Simulation summary

Formula & Space group & Case & Functional & Result \\
\hline
Ir1 Mn2 Pt1 & No. 65 & - & r2SCAN meta-GGA & ρ$_{calc}$ 14.57 g/cm3; formation energy ΔE$_{cp}$ relative to the most competing phases 38 meV atom⁻¹; atomization energy per atom 5.39 eV/atom; density of states at the Fermi energy 0.70 per eV per atom \\
O10 Pd3 V2 & No. 136 & - & r2SCAN+rVV10 & ρ$_{calc}$ 6.30 g/cm3; formation energy ΔE$_{cp}$ relative to the most competing phases 55 meV atom⁻¹; atomization energy per atom 4.85 eV/atom; density of states at the Fermi energy 0.14 per eV per atom \\
Mn4 Pd3 Pt1 & No. 139 & - & r2SCAN meta-GGA & ρ$_{calc}$ 10.38 g/cm3; formation energy ΔE$_{cp}$ relative to the most competing phases -4 meV atom⁻¹; atomization energy per atom 4.47 eV/atom; density of states at the Fermi energy 0.10 per eV per atom \\
Ba1 N3 Nb1 Sn1 & No. 14 & - & r2SCAN meta-GGA & ρ$_{calc}$ 5.53 g/cm3; formation energy ΔE$_{cp}$ relative to the most competing phases 19 meV atom⁻¹; atomization energy per atom 5.22 eV/atom \\
YMgCu4 & Cmmm & - & r2SCAN meta-GGA & ρ$_{calc}$ 6.40 g/cm3; formation energy ΔE$_{cp}$ relative to the most competing phases 62 meV atom⁻¹; atomization energy per atom 3.73 eV/atom; density of states at the Fermi energy 0.56 per eV per atom \\
Be14 Mn3 Zr2 & No. 166 & NSP calculation & r2SCAN meta-GGA & ρ$_{calc}$ 4.07 g/cm3; atomization energy per atom 3.95 eV/atom; density of states at the Fermi energy 0.507 per eV per atom \\
GaNbO2 & Pm & - & r2SCAN meta-GGA & ρ$_{calc}$ 5.48 g/cm3; formation energy ΔE$_{cp}$ relative to the most competing phases 58 meV atom⁻¹; atomization energy per atom 5.78 eV/atom; density of states at the Fermi energy 0.08 per eV per atom \\
B1 S5 Sr1 W1 & No. 2 & - & r2SCAN meta-GGA & ρ$_{calc}$ 4.18 g/cm3; formation energy ΔE$_{cp}$ relative to the most competing phases 59 meV atom⁻¹; atomization energy per atom 4.92 eV/atom \\
Al3 Mg1 O1 & No. 156 & - & r2SCAN meta-GGA & ρ$_{calc}$ 2.97 g/cm3; formation energy ΔE$_{cp}$ relative to the most competing phases 112 meV atom⁻¹; atomization energy per atom 4.14 eV/atom; density of states at the Fermi energy 0.25 per eV per atom \\
Ag1 Na7 Pd4 Se1 Te7 & No. 8 & - & r2SCAN meta-GGA & ρ$_{calc}$ 5.28 g/cm3; formation energy ΔE$_{cp}$ relative to the most competing phases 38 meV atom⁻¹; atomization energy per atom 3.00 eV/atom \\
B1 P5 Si3 & No. 156 & - & r2SCAN+rVV10 & ρ$_{calc}$ 2.68 g/cm3; formation energy ΔE$_{cp}$ relative to the most competing phases 103 meV atom⁻¹; atomization energy per atom 4.42 eV/atom; density of states at the Fermi energy 0.06 per eV per atom \\
Cr6 Ge6 Mg1 Ti5 & No. 38 & - & r2SCAN meta-GGA & ρ$_{calc}$ 6.06 g/cm3; formation energy ΔE$_{cp}$ relative to the most competing phases 46 meV atom⁻¹; atomization energy per atom 4.21 eV/atom; density of states at the Fermi energy 0.46 per eV per atom \\